DFT results

Y₃C₂Sb (P6₃/mmc) / r2SCAN / volume-normalized absorption cross section of a small nanosphere in water (400–700 nm) 21 μm²/μm³ / volume-normalized absorption cross section of a small nanosphere in water (700–1350 nm) 8.5 μm²/μm³
SnNbF₇ (P2₁/m) / r2SCAN+rVV10 / F 2p PDOS per atom integrated over occupied states 5.5 / occupied F 2p band center relative to the valence band maximum -3.75 eV
C₉H₂₁Bi (Pc) / r2SCAN+rVV10 / ratio of bulk to shear moduli (K/G) 1.88 / longitudinal wave speed cL 2.76 km s⁻¹ / transverse wave speed cT 1.54 km s⁻¹ / Debye velocity 1.71 km s⁻¹ / ΘD 248 K / lower limit of lattice thermal conductivity 0.77 W/m-K
HgAs₂O₆ (P3̄1m) / r2SCAN / CBM effective mass 0.23 mₑ